DFT results

Compound  Symmetry  Case  Functional  Remark  Substitution energy [eV]
tetragonal TiNbMnRu  #99  Re_Mn center, 1 in every 8 substituted  r2SCAN  -  -0.6
Ba5Ag  P4/mmm  Pt substituting for Ag, 1 in 4  r2SCAN  -  -1.1
A15 Ti₃Ir  -  Au_Ir center, 1 in every 8 substituted  LDA  doubtful: it includes the strain energy of another functional's geometry  0.7
monoclinic HgZn₂Te₃  #8  Cl_Te center (site 1 of 6), 1 in every 18 substituted  r2SCAN+SOC  doubtful: it includes the strain energy of another functional's geometry  0.1